Relaxed structures from a DFT study of Fe on B's site at the B core of the 30° Shockley partial in BAs (F-43m)

They can include metastable forms and reference structures, such as a clean host or a free molecule. Learned potentials proposed many of the starting structures, and made any amorphous part.

The defect in the dipole's cell (As288B287Fe, net moment 3 μB), relaxed in r2SCAN:
576
Lattice="18.0959 -16.6167 0.8433 17.1672 16.6167 -0.6945 0 0 13.5337" pbc="T T T"
As 10.553 7.945 -0.261
B 12.527 8.634 -0.169
B 24.256 8.641 -0.215
As 12.542 10.718 -0.153
B 14.58 3.105 -0.053
As 14.528 5.176 -0.111
As 20.398 5.179 -0.088
B 16.483 5.865 -0.089
B 22.335 5.88 -0.133
As 16.464 7.937 -0.106
As 22.316 7.941 -0.147
B 18.419 8.625 -0.101
As 18.424 10.696 -0.082
B 14.519 11.399 -0.093
B 20.376 11.384 -0.1
As 18.511 2.413 -0.012
B 20.445 3.11 -0.036
As 14.566 13.475 -0.033
As 20.401 13.455 -0.048
B 16.542 14.168 -0.005
As 16.671 -0.352 0.093
As 22.503 -0.346 0.118
B 12.802 0.333 0.081
B 18.604 0.342 0.077
B 24.41 0.368 0.096
As 10.908 -0.386 0.153
B 10.941 -2.47 0.256
B 22.641 -2.42 0.252
As 24.703 -5.871 0.395
B 9.051 -5.299 0.398
As 9.053 -3.28 0.394
As 7.089 -5.933 0.494
B 26.68 -5.159 0.497
As 26.678 -3.062 0.463
B 5.175 -2.472 0.602
As 5.227 -0.371 0.735
B 28.694 -2.38 0.76
B 3.344 0.352 0.817
As 34.762 -0.354 0.949
B 32.839 0.354 0.984
As 3.545 2.434 1
As 28.822 -0.293 1.11
B 5.55 3.11 1.08
As 5.593 5.187 1.157
B 29.104 3.187 1.282
As 29.133 5.237 1.314
B 7.579 5.85 1.324
B 9.567 8.65 1.4
As 9.65 2.364 1.501
As 27.166 2.534 1.486
As 11.566 5.168 1.499
B 25.239 5.94 1.454
As 13.517 7.942 1.539
As 25.231 7.978 1.456
B 11.61 3.09 1.568
B 23.347 3.135 1.599
As 17.47 5.175 1.614
As 23.314 5.203 1.55
B 13.53 5.864 1.56
B 19.416 5.866 1.603
As 19.394 7.934 1.587
B 15.482 8.629 1.581
B 21.34 8.625 1.556
As 15.493 10.705 1.6
As 21.339 10.687 1.572
B 17.457 11.393 1.619
As 8.095 -0.562 1.744
As 15.577 2.412 1.667
As 21.425 2.422 1.664
B 17.52 3.105 1.667
As 17.497 13.467 1.675
B 19.456 14.163 1.669
As 15.785 -14.173 1.836
B 17.745 -13.475 1.833
As 13.752 -0.36 1.807
As 19.581 -0.351 1.789
As 25.371 -0.302 1.819
B 9.907 0.313 1.81
B 15.683 0.342 1.777
B 21.497 0.347 1.773
As 17.793 -11.403 1.899
B 13.909 -10.697 1.949
B 19.756 -10.715 1.921
B 15.862 -7.944 1.944
As 15.848 -5.877 1.935
B 17.793 -5.186 1.928
As 17.749 -3.116 1.883
B 13.841 -2.431 1.889
B 19.69 -2.423 1.886
As 13.916 -8.635 1.972
As 19.775 -8.64 1.95
B 21.739 -7.955 1.997
As 21.732 -5.877 1.984
B 11.945 -5.207 1.989
As 11.915 -3.141 1.95
As 23.659 -3.103 1.989
As 25.693 -8.669 2.147
B 10.02 -7.973 2.075
As 10.015 -5.926 2.083
B 23.695 -5.182 2.05
B 8.069 -2.567 2.076
B 25.612 -2.37 2.054
As 27.678 -5.871 2.222
B 6.116 -5.25 2.209
As 6.128 -3.198 2.245
B 27.149 0.576 2.171
B 29.662 -5.197 2.371
As 29.702 -3.115 2.434
B 6.347 0.317 2.406
B 31.707 -2.441 2.51
As 2.384 -0.36 2.487
B 0.467 0.35 2.528
As 31.899 -0.354 2.664
B 30.02 0.351 2.723
As 6.555 2.385 2.765
As 30.078 2.455 2.905
B 28.165 5.928 3.028
B 8.578 3.026 3.095
B 26.203 3.297 3.138
As 8.578 5.134 3.061
As 26.201 5.302 3.131
As 10.555 7.943 3.123
B 10.556 5.848 3.156
B 22.336 5.883 3.25
As 22.317 7.945 3.237
B 12.529 8.632 3.215
B 24.259 8.645 3.172
As 12.545 10.717 3.231
As 12.622 2.401 3.31
As 24.322 2.463 3.292
B 14.576 3.102 3.334
B 20.444 3.112 3.349
As 14.526 5.175 3.273
As 20.398 5.181 3.297
B 16.482 5.865 3.295
As 16.464 7.937 3.278
B 18.419 8.627 3.282
As 18.426 10.699 3.301
B 14.521 11.397 3.294
B 20.38 11.388 3.282
As 20.415 13.46 3.332
B 24.353 0.37 3.444
As 18.511 2.415 3.374
As 14.568 13.472 3.355
B 16.542 14.167 3.383
As 18.701 -14.176 3.512
B 20.677 -13.478 3.542
As 16.676 -0.351 3.481
As 22.469 -0.338 3.491
B 12.746 0.333 3.486
B 18.603 0.343 3.467
B 14.846 -13.463 3.557
As 14.877 -11.395 3.618
As 20.731 -11.405 3.613
B 16.828 -10.706 3.602
As 16.84 -8.635 3.63
B 18.794 -7.947 3.638
As 18.781 -5.876 3.629
B 14.868 -5.188 3.627
As 14.827 -3.121 3.584
As 20.691 -3.115 3.604
B 10.928 -2.456 3.644
B 16.762 -2.422 3.562
B 22.637 -2.41 3.633
As 10.812 -0.392 3.558
B 22.708 -10.726 3.679
As 11.002 -8.645 3.74
As 22.731 -8.643 3.704
B 12.943 -7.947 3.676
As 12.93 -5.886 3.67
B 20.736 -5.188 3.655
B 24.706 -7.957 3.803
As 24.712 -5.86 3.774
B 9.026 -5.232 3.788
As 9.015 -3.167 3.788
As 26.701 -3.036 3.817
As 7.084 -5.921 3.881
B 26.688 -5.144 3.864
B 5.204 -2.476 3.983
B 27.233 0.574 4
B 28.739 -2.393 4.121
As 5.341 -0.39 4.093
B 3.414 0.343 4.171
As 34.761 -0.355 4.355
As 29.001 -0.317 4.369
B 32.848 0.352 4.392
As 3.558 2.429 4.375
B 5.557 3.104 4.452
As 5.598 5.186 4.535
B 29.138 3.199 4.628
As 27.215 2.529 4.708
As 29.146 5.244 4.685
B 7.582 5.85 4.704
B 25.243 5.937 4.848
As 25.234 7.978 4.848
B 9.566 8.656 4.78
As 9.623 2.354 4.891
As 11.559 5.162 4.885
As 23.315 5.208 4.936
B 13.527 5.86 4.944
As 13.516 7.938 4.922
B 21.338 8.625 4.94
As 25.534 -0.273 5.045
As 15.58 2.413 5.05
B 11.597 3.081 4.954
B 23.348 3.143 4.98
As 17.47 5.176 4.998
B 19.415 5.867 4.987
As 19.393 7.934 4.971
B 15.482 8.626 4.965
As 15.496 10.701 4.984
As 21.335 10.685 4.959
B 17.459 11.392 5.002
B 19.463 14.162 5.048
As 21.428 2.425 5.051
B 17.522 3.106 5.051
As 17.503 13.466 5.057
As 15.791 -14.172 5.225
B 17.748 -13.472 5.221
As 13.768 -0.359 5.176
As 19.589 -0.348 5.183
B 9.799 0.301 5.249
B 15.691 0.342 5.154
B 21.51 0.352 5.163
As 17.795 -11.4 5.284
B 13.918 -10.691 5.328
B 19.758 -10.71 5.306
As 19.778 -8.635 5.334
B 15.866 -7.941 5.327
As 15.85 -5.874 5.32
B 17.796 -5.184 5.312
As 11.919 -3.141 5.327
As 17.752 -3.114 5.268
B 13.844 -2.431 5.269
B 19.695 -2.42 5.273
As 13.921 -8.63 5.355
B 10.022 -7.974 5.446
B 21.744 -7.948 5.38
As 10.017 -5.927 5.446
As 21.741 -5.868 5.365
B 11.948 -5.207 5.367
B 23.708 -5.169 5.429
As 23.684 -3.083 5.361
B 25.649 -2.345 5.408
As 25.695 -8.666 5.528
B 8.042 -2.56 5.545
As 27.677 -5.861 5.6
B 6.109 -5.252 5.6
As 6.113 -3.205 5.647
B 29.663 -5.197 5.755
As 29.705 -3.115 5.821
B 6.232 0.335 5.847
B 31.702 -2.438 5.898
As 8.035 -0.557 5.91
As 2.418 -0.36 5.852
B 0.503 0.351 5.896
As 31.85 -0.345 6.062
B 29.928 0.379 6.108
As 6.528 2.397 6.16
As 30.051 2.465 6.286
As 8.573 5.137 6.446
B 28.175 5.921 6.406
B 8.567 3.032 6.482
B 26.264 3.167 6.478
As 26.236 5.232 6.493
B 10.552 5.85 6.539
As 10.553 7.947 6.505
B 22.334 5.884 6.633
As 22.315 7.944 6.62
B 12.529 8.632 6.597
B 24.255 8.646 6.554
As 12.546 10.714 6.613
B 24.5 0.414 6.746
As 12.631 2.403 6.69
As 24.351 2.468 6.659
B 14.58 3.106 6.717
B 20.447 3.111 6.734
As 14.527 5.177 6.657
As 20.399 5.18 6.681
B 16.483 5.866 6.68
As 16.463 7.938 6.663
B 18.418 8.626 6.667
As 18.423 10.697 6.687
B 14.522 11.396 6.675
B 20.375 11.385 6.668
As 14.573 13.471 6.737
As 20.4 13.456 6.721
As 22.565 -0.332 6.844
As 18.513 2.414 6.759
B 16.548 14.168 6.764
As 18.712 -14.175 6.893
B 14.836 -13.467 6.941
B 20.685 -13.479 6.921
B 16.762 -2.421 6.947
As 10.907 -0.385 6.921
As 16.674 -0.351 6.87
B 12.801 0.334 6.85
B 18.609 0.343 6.858
As 14.875 -11.395 7.002
As 20.735 -11.405 6.994
B 16.828 -10.706 6.986
As 16.842 -8.634 7.014
B 18.797 -7.944 7.021
As 18.788 -5.871 7.012
B 14.866 -5.186 7.011
B 20.745 -5.181 7.037
As 14.826 -3.118 6.969
As 20.708 -3.106 6.984
B 10.94 -2.469 7.023
B 22.666 -2.406 7.01
B 22.711 -10.728 7.061
As 10.999 -8.642 7.122
As 22.733 -8.643 7.086
B 12.942 -7.947 7.059
As 12.927 -5.885 7.054
B 24.707 -7.956 7.185
As 24.713 -5.859 7.155
B 9.051 -5.298 7.166
B 26.688 -5.14 7.246
As 9.053 -3.279 7.162
As 26.702 -3.029 7.198
As 7.088 -5.93 7.263
B 5.174 -2.471 7.371
B 28.729 -2.396 7.508
As 5.226 -0.37 7.504
B 3.342 0.353 7.587
As 34.785 -0.355 7.72
As 28.967 -0.322 7.786
B 32.875 0.354 7.754
As 3.544 2.435 7.768
B 5.55 3.111 7.847
As 5.593 5.188 7.924
B 29.134 3.193 8.03
As 29.145 5.242 8.074
B 7.579 5.852 8.089
As 27.204 2.547 8.181
B 25.253 5.924 8.207
As 25.238 7.969 8.215
B 9.564 8.658 8.163
As 9.649 2.365 8.268
B 11.609 3.091 8.335
As 11.564 5.169 8.266
As 23.322 5.207 8.311
B 13.529 5.866 8.328
As 13.516 7.944 8.308
B 15.481 8.63 8.349
B 21.341 8.625 8.325
As 21.339 10.686 8.341
As 15.578 2.413 8.435
As 21.445 2.425 8.427
B 17.522 3.105 8.435
B 23.361 3.144 8.356
As 17.471 5.175 8.382
B 19.417 5.866 8.371
As 19.395 7.934 8.355
As 15.492 10.705 8.371
B 17.455 11.394 8.388
As 17.496 13.468 8.446
B 19.455 14.163 8.439
As 8.094 -0.562 8.512
As 25.463 -0.324 8.495
B 15.683 0.342 8.547
B 21.582 0.354 8.54
B 27.291 0.555 8.471
As 15.792 -14.172 8.606
B 17.749 -13.472 8.602
As 17.761 -3.11 8.649
As 13.752 -0.36 8.576
As 19.632 -0.347 8.558
B 9.905 0.314 8.578
As 17.796 -11.401 8.667
B 13.918 -10.692 8.713
B 19.759 -10.712 8.688
As 13.921 -8.631 8.737
As 19.778 -8.637 8.717
B 15.867 -7.941 8.71
As 15.853 -5.873 8.702
As 21.74 -5.872 8.749
B 17.8 -5.181 8.694
As 11.915 -3.141 8.717
B 13.841 -2.431 8.657
B 19.709 -2.418 8.653
B 10.023 -7.974 8.84
B 21.743 -7.952 8.763
As 10.015 -5.926 8.849
B 11.946 -5.207 8.756
B 23.705 -5.18 8.814
As 23.68 -3.101 8.751
B 8.069 -2.567 8.844
B 25.644 -2.383 8.815
As 25.693 -8.666 8.912
As 27.674 -5.858 8.986
B 6.116 -5.25 8.979
As 6.128 -3.199 9.014
B 29.663 -5.2 9.135
As 29.704 -3.123 9.201
B 6.345 0.318 9.174
B 31.71 -2.44 9.278
As 2.383 -0.36 9.262
B 0.466 0.35 9.305
As 31.919 -0.354 9.428
B 30.039 0.348 9.469
As 6.554 2.385 9.533
As 30.064 2.45 9.677
As 8.577 5.136 9.827
B 28.172 5.926 9.792
B 8.577 3.027 9.862
B 26.229 3.267 9.901
As 26.216 5.283 9.886
B 10.554 5.851 9.922
As 10.552 7.949 9.889
B 24.264 8.633 9.936
As 14.525 5.175 10.041
B 22.343 5.879 10.017
As 16.463 7.938 10.045
As 22.32 7.941 10.004
B 12.526 8.637 9.984
B 18.419 8.627 10.05
As 12.539 10.722 10.003
B 20.381 11.387 10.05
As 12.622 2.401 10.076
As 18.52 2.414 10.138
As 24.335 2.484 10.054
B 14.575 3.103 10.101
B 20.456 3.109 10.114
As 20.404 5.178 10.062
B 16.482 5.865 10.063
As 18.426 10.698 10.069
B 14.516 11.4 10.064
As 14.559 13.476 10.128
As 20.415 13.46 10.101
As 16.689 -0.35 10.243
B 18.625 0.343 10.227
B 24.517 0.411 10.242
B 16.535 14.168 10.154
As 18.699 -14.176 10.282
B 14.836 -13.464 10.326
B 20.675 -13.478 10.311
As 14.831 -3.119 10.35
B 16.767 -2.421 10.327
As 10.811 -0.392 10.325
As 22.587 -0.337 10.271
B 12.744 0.333 10.252
As 14.876 -11.394 10.386
As 20.729 -11.406 10.381
B 16.827 -10.706 10.37
B 22.706 -10.728 10.446
As 16.841 -8.634 10.397
B 12.945 -7.947 10.442
B 18.796 -7.945 10.404
As 12.932 -5.886 10.436
As 18.787 -5.872 10.395
B 14.871 -5.187 10.393
B 20.745 -5.184 10.421
As 20.71 -3.107 10.37
B 10.927 -2.457 10.41
B 22.673 -2.415 10.406
As 11.004 -8.647 10.505
As 22.728 -8.646 10.471
As 24.706 -5.867 10.543
Fe 26.817 0.502 10.478
B 24.703 -7.961 10.57
As 7.087 -5.928 10.647
B 9.027 -5.235 10.555
B 26.678 -5.146 10.636
As 9.015 -3.169 10.554
As 26.688 -3.04 10.611
B 5.204 -2.476 10.752
B 28.728 -2.405 10.879
As 5.341 -0.39 10.862
B 3.413 0.342 10.942
As 34.745 -0.355 11.133
As 28.933 -0.327 11.058
As 3.557 2.428 11.143
B 32.821 0.352 11.173
B 5.556 3.104 11.22
As 5.596 5.185 11.302
B 29.111 3.204 11.407
As 29.143 5.246 11.455
B 7.581 5.849 11.471
B 9.563 8.656 11.549
As 27.182 2.563 11.564
B 25.252 5.914 11.617
As 25.239 7.963 11.614
As 9.623 2.355 11.657
B 11.597 3.081 11.72
As 11.559 5.163 11.65
As 23.32 5.2 11.705
B 13.526 5.861 11.711
As 13.515 7.94 11.69
As 19.394 7.933 11.737
B 15.481 8.627 11.732
B 21.34 8.622 11.707
As 21.337 10.683 11.725
As 15.582 2.412 11.814
As 21.437 2.421 11.816
B 17.524 3.105 11.815
B 23.356 3.135 11.757
As 17.472 5.175 11.763
B 19.418 5.865 11.752
As 15.493 10.703 11.751
B 17.458 11.392 11.769
As 17.5 13.466 11.824
B 19.461 14.162 11.816
As 13.769 -0.36 11.938
As 19.61 -0.35 11.937
B 15.693 0.342 11.913
B 21.546 0.349 11.925
As 15.776 -14.173 11.996
B 17.738 -13.474 11.99
As 17.755 -3.113 12.032
B 13.844 -2.431 12.033
B 19.701 -2.422 12.036
B 9.8 0.301 12.015
As 17.789 -11.403 12.052
B 13.915 -10.687 12.096
B 19.752 -10.715 12.073
As 13.921 -8.629 12.122
As 19.772 -8.642 12.101
B 21.736 -7.959 12.147
B 15.866 -7.94 12.094
As 15.852 -5.874 12.086
As 21.73 -5.884 12.135
B 11.948 -5.209 12.133
B 17.798 -5.183 12.078
As 11.919 -3.143 12.093
As 23.665 -3.125 12.146
As 25.515 -0.375 12.119
B 10.023 -7.979 12.212
As 10.017 -5.931 12.213
B 23.689 -5.197 12.202
B 25.617 -2.424 12.243
As 25.692 -8.668 12.296
B 8.043 -2.561 12.311
As 27.669 -5.861 12.374
B 6.111 -5.256 12.365
As 6.115 -3.208 12.413
B 29.65 -5.188 12.528
As 29.682 -3.1 12.597
As 2.412 -0.361 12.62
B 6.234 0.335 12.614
B 31.678 -2.433 12.668
As 8.036 -0.558 12.676
B 0.494 0.35 12.667
As 31.769 -0.339 12.836
B 29.798 0.388 12.894
As 6.529 2.397 12.927
As 30.015 2.466 13.065
B 8.568 3.032 13.249
As 8.573 5.137 13.213
B 28.166 5.916 13.18
B 26.239 3.172 13.307
As 26.222 5.231 13.295
B 10.553 5.849 13.306
As 24.333 2.441 13.446
As 12.631 2.402 13.455
As 18.708 -14.177 13.659
B 14.815 -13.473 13.713
B 20.682 -13.481 13.688
As 14.824 -3.119 13.734
B 16.76 -2.423 13.71
As 14.865 -11.399 13.77
As 20.732 -11.408 13.761
B 16.82 -10.711 13.754
B 22.708 -10.732 13.828
As 16.836 -8.638 13.781
B 12.939 -7.949 13.827
B 18.791 -7.95 13.789
As 12.925 -5.887 13.82
As 18.781 -5.878 13.78
B 14.865 -5.188 13.777
B 20.735 -5.191 13.805
As 20.693 -3.117 13.754
As 10.995 -8.646 13.891
As 22.728 -8.649 13.854
B 24.702 -7.964 13.955
